Calculated properties

Formula; Case; Theory; Remark; Energy of the heaped or upright form less the flat-lying form [eV]
clean α-MoO3(010) surface with an adsorbed W_6 cluster; adsorbed without reacting with the surface; GGA-PBEsol; "the same calculation in r2SCAN+rVV10 missed its lab check; an atom lies within the surface; rests on an intact structure that is metastable against reacting with the surface; the flat form may be barely stable, or a saddle; the flat form isn't level"; -1.05
2-atom Au nucleus on an Ag(111) substrate; adsorbed without reacting with the surface; GGA-PBEsol; the same calculation in r2SCAN+rVV10 missed its lab check; 1.26
Al_2 on hydroxylated α-Al2O3(0001) (15.3 bridging OH nm⁻²); adsorbed without reacting with the surface; HSE06+D3(BJ)//r2SCAN+rVV10; the same calculation in r2SCAN+rVV10 missed its lab check; 0.00
supported Rh_4 cluster on a graphene sheet; adsorbed without reacting with the surface; r2SCAN+rVV10; this method missed its lab check; -0.73
6-atom Ru nucleus on an Ir(111) substrate; adsorbed without reacting with the surface; RPBE; "the same calculation in r2SCAN+rVV10 missed its lab check; the program warned about an electronic state; its magnetic state differs between methods"; 0.97
cluster of 5 W atoms on W(110); adsorbed without reacting with the surface; RPBE; the same calculation in r2SCAN+rVV10 missed its lab check; 1.52
cluster of 3 iridium atoms on a silanized, (101)-oriented α-cristobalite SiO2 substrate with 2.4 trimethylsilyloxy and 2.4 OH groups per square nanometre; adsorbed without reacting with the surface; r2SCAN+rVV10; "this method missed its lab check; may include a change of the surface itself; an atom lies within the surface; rests on an intact structure that is metastable against reacting with the surface"; 0.22
a 6-atom Mo cluster on bare ZrN(100); unreacted with the surface; RPBE; "the same calculation in r2SCAN+rVV10 missed its lab check; the program warned about an electronic state"; -0.78
Al_6/β-Si3N4(0001) (bare surface); adsorbed without reacting with the surface; r2SCAN+rVV10; "this method missed its lab check; the surface is metastable, as it has a lower form; the flat form isn't level"; 0.68
Mo_4 on ML 1T-HfS2; adsorbed without reacting with the surface; rev-vdW-DF2; "the same calculation in r2SCAN+rVV10 missed its lab check; rests on an intact structure that is metastable against reacting with the surface; the flat form isn't level"; -0.61
2-atom Pt nucleus on an Al(111) substrate; adsorbed without reacting with the surface; r2SCAN+rVV10; this method missed its lab check; 3.85
a 6-atom Ta cluster on bare monoclinic HfO2(-111); unreacted with the surface; GGA-PBEsol; "the same calculation in r2SCAN+rVV10 missed its lab check; the flat form isn't level"; -1.58
adsorbed bismuth cluster of 3 atoms on single-layer MoS2; adsorbed without reacting with the surface; rev-vdW-DF2; the same calculation in r2SCAN+rVV10 missed its lab check; 1.11
W6 cluster adsorbed on clean AlN(10-10); adsorbed without reacting with the surface; HSE06+D3(BJ)//r2SCAN+rVV10; "the same calculation in r2SCAN+rVV10 missed its lab check; a larger cell may hold a lower, longer shape; the program warned about an electronic state; the flat form isn't level"; 0.69
a 6-atom Ru cluster on bare IrO2(110); unreacted with the surface; RPBE; "the same calculation in r2SCAN+rVV10 missed its lab check; may include a change of the surface itself; the thin slab distorts"; -1.82
clean Ta-terminated θ-TaN(0001) surface with an adsorbed Co_5 cluster; adsorbed without reacting with the surface; RPBE; "the same calculation in r2SCAN+rVV10 missed its lab check; its magnetic state differs between methods"; 1.67
4-atom Sn nucleus on a Ti(0001) substrate; adsorbed without reacting with the surface; RPBE; "the same calculation in r2SCAN+rVV10 missed its lab check; the slab's magnetism may be an artefact"; 0.57
cluster of 6 copper atoms on adsorbate-free CoSi2(111) whose surface is a Si-Co-Si trilayer; adsorbed without reacting with the surface; RPBE; the same calculation in r2SCAN+rVV10 missed its lab check; 0.63
2-atom Zn nucleus on a Ru(0001) substrate; adsorbed without reacting with the surface; GGA-PBEsol; the same calculation in r2SCAN+rVV10 missed its lab check; 1.36
a 3-atom Co cluster on Si(111), with one CH3 on each top Si atom; unreacted with the surface; r2SCAN+rVV10; "this method missed its lab check; may include a change of the surface itself; an atom lies within the surface; the flat form isn't level"; 2.03
6-atom Sb nucleus on a Mo(110) substrate; adsorbed without reacting with the surface; RPBE; the same calculation in r2SCAN+rVV10 missed its lab check; 3.84
adsorbed ruthenium cluster of 4 atoms on single-layer WS2; adsorbed without reacting with the surface; rev-vdW-DF2; the same calculation in r2SCAN+rVV10 missed its lab check; -0.94
Au3 cluster adsorbed on clean TiN(100); adsorbed without reacting with the surface; RPBE; the same calculation in r2SCAN+rVV10 missed its lab check; 0.73
a 2-atom W cluster on bare GaN(10-10); unreacted with the surface; HSE06+D3(BJ)//r2SCAN+rVV10; "the same calculation in r2SCAN+rVV10 missed its lab check; rests on an intact structure that is metastable against reacting with the surface"; 2.44